When Hf<sub>4</sub>MgTe<sub>8</sub> in R-3m is calculated with r2SCAN+rVV10, the avg. Bader vol. (Mg) is 6.6 Å^3, the avg. Bader vol. (Hf) is 15.1 Å^3 and the avg. Bader vol. (Te) is 39.5 Å^3.